First-principles data

* 4H-carborundum, substitutional rhenium on the silicon site, 4H polytype, hexagonal (h) Si site, charge +1, 2 unpaired electrons: r²SCAN distance from Re to C (the 4 nearest C) 1.99 Å, stretching force constant between Re and C (the 4 nearest C) 15.1 eV/Å²